Calculated properties

compound, space group, functional, result
intermetallic ZrRhPdIn, No. 216, r2SCAN meta-GGA, n(In 5s) per atom summed over filled states 1.1; occupied In 5s band centre relative to EF -6.59 eV; n(In 5p) per atom summed over filled states 2.3; occupied In 5p band centre relative to EF -3.24 eV
Nb2PdAl3, P63/mmc, r2SCAN meta-GGA, n(Nb 4d) per atom summed over filled states 4.3; occupied Nb 4d band centre relative to EF -1.74 eV; n(Pd 4d) per atom summed over filled states 9.2; occupied Pd 4d band centre relative to EF -4.19 eV; n(Al 3p) per atom summed over filled states 2.3; occupied Al 3p band centre relative to EF -3.51 eV
intermetallic LaNiPtAl2, No. 129, r2SCAN meta-GGA, n(Pt 5d) per atom summed over filled states 9.0; occupied Pt 5d band centre relative to EF -3.82 eV; n(Al 3p) per atom summed over filled states 2.2; occupied Al 3p band centre relative to EF -3.08 eV
barium palladium indium antimonide (Ba2Pd3InSb4), No. 115, r2SCAN+rVV10, n(In 5p) per atom summed over filled states 2.1; n(Sb 5s) per atom summed over filled states 1.7; occupied Sb 5s band centre relative to EF -9.62 eV; n(Sb 5p) per atom summed over filled states 3.7; occupied Sb 5p band centre relative to EF -3.21 eV
scandium vanadium germanide (ScVGe), No. 139, r2SCAN meta-GGA, n(Sc 3d) per atom summed over filled states 1.8; occupied Sc 3d band centre relative to EF -1.75 eV; n(V 3d) per atom summed over filled states 3.9; occupied V 3d band centre relative to EF -1.37 eV; n(Ge 4s) per atom summed over filled states 1.4; occupied Ge 4s band centre relative to EF -8.76 eV
NiMn2P3O12, No. 5, r2SCAN+U, n(Ni 3d) per atom summed over filled states 8.2; mean energy of the filled nickel 3d states measured from the valence band edge -3.62 eV; n(Mn 3d) per atom summed over filled states 4.8; mean energy of the filled manganese 3d states measured from the valence band edge -4.49 eV; n(P 3p) per atom summed over filled states 1.0; mean energy of the filled phosphorus 3p states measured from the valence band edge -6.09 eV
Ga4SnTe7, Pmn21, r2SCAN+rVV10, n(Ga 4s) per atom summed over filled states 1.2; mean energy of the filled gallium 4s states measured from the valence band edge -7.09 eV; n(Ga 4p) per atom summed over filled states 1.9; n(Sn 5s) per atom summed over filled states 1.9; mean energy of the filled tin 5s states measured from the valence band edge -6.08 eV; n(Sn 5p) per atom summed over filled states 1.9
AgPtRhO4, Imma, r2SCAN meta-GGA, n(O 2p) per atom summed over filled states 4.9; mean energy of the filled oxygen 2p states measured from the valence band edge -4.93 eV
quadruple perovskite Fe4Cu3EuO12, -, r2SCAN+U, n(Fe 3d) per atom summed over filled states 5.6; mean energy of the filled iron 3d states measured from the valence band edge -5.55 eV; n(O 2p) per atom summed over filled states 5.0; mean energy of the filled oxygen 2p states measured from the valence band edge -2.99 eV
tin telluride (SnTe3), No. 63, r2SCAN+rVV10, n(Sn 5s) per atom summed over filled states 1.8; occupied Sn 5s band centre relative to EF -6.49 eV; n(Sn 5p) per atom summed over filled states 2.1; n(Te 5s) per atom summed over filled states 1.9; occupied Te 5s band centre relative to EF -11.31 eV; n(Te 5p) per atom summed over filled states 4.1
potassium neptunium molybdenum oxide (K2NpMoO6), No. 139, r2SCAN+U, n(Mo 4d) per atom summed over filled states 3.6; mean energy of the filled molybdenum 4d states measured from the valence band edge -3.76 eV; n(O 2p) per atom summed over filled states 4.7; mean energy of the filled oxygen 2p states measured from the valence band edge -3.35 eV
barium platinum germanide (Ba2Pt3Ge5), No. 72, r2SCAN meta-GGA, n(Ge 4p) per atom summed over filled states 2.9; occupied Ge 4p band centre relative to EF -3.36 eV
nickel cobalt vanadium sulfide (NiCoVS4), No. 74, r2SCAN meta-GGA, n(S 3p) per atom summed over filled states 4.6; occupied S 3p band centre relative to EF -4.09 eV
Zr3CuC, Cmcm, r2SCAN meta-GGA, n(Zr 4d) per atom summed over filled states 3.0; occupied Zr 4d band centre relative to EF -1.94 eV; n(Cu 3d) per atom summed over filled states 9.6; occupied Cu 3d band centre relative to EF -3.45 eV; n(C 2p) per atom summed over filled states 3.3; occupied C 2p band centre relative to EF -2.98 eV
intermetallic La2PdGa10, No. 139, r2SCAN meta-GGA, n(Ga 4s) per atom summed over filled states 1.0; occupied Ga 4s band centre relative to EF -6.91 eV; n(Ga 4p) per atom summed over filled states 2.0; occupied Ga 4p band centre relative to EF -3.69 eV
intermetallic Mo2Zn9Ga3, No. 164, r2SCAN meta-GGA, n(Mo 4d) per atom summed over filled states 6.2; occupied Mo 4d band centre relative to EF -2.38 eV; n(Zn 3d) per atom summed over filled states 10; occupied Zn 3d band centre relative to EF -7.76 eV; n(Ga 4s) per atom summed over filled states 1.2; occupied Ga 4s band centre relative to EF -7.01 eV